Calculated properties

[GGA-PBE] Ti2ReRu (#225), (110) surface plane, t_film = 6.6 Å: N(E) within ~0.2 eV of EF = 1.195 states/eV per atom
[GGA-PBE] Ta2ReRu (Fm-3m), (110) surface, 9.0 Å film: N(E) within ~0.2 eV of EF = 0.696 states/eV per atom
[GGA-PBE] MnZn (Pm-3m), (110) surface, 17.0 Å film (remark: not the ground state): N(E) within ~0.2 eV of EF = 0.671 states/eV per atom, largest atomic spin magnetic moment = 3.405 μB
[r²SCAN] ordered W0.5Mo0.5 (#65), (010) surface plane, t_film = 18.0 Å: N(E) within ~0.2 eV of EF = 0.584 states/eV per atom
[GGA-PBE] tetragonal rutile vanadium dioxide, (100) surface plane, t_film = 6.9 Å: N(E) within ~0.2 eV of EF = 0.414 states/eV per atom, spin polarisation in the vicinity of the Fermi level = 95.86 %, largest atomic spin magnetic moment = 1.099 μB
[GGA-PBE] Ta2AsP (P-6m2), (11-20) surface, 5.0 Å film: N(E) within ~0.2 eV of EF = 0.559 states/eV per atom
[GGA-PBEsol] PtAl (#123): N(E) within ~0.2 eV of EF = 0.348 states/eV per atom, average vF = 8.769 10⁵ m/s
[GGA-PBE] LaNiBP (#129), (100) surface plane, t_film = 12.1 Å: N(E) within ~0.2 eV of EF = 0.382 states/eV per atom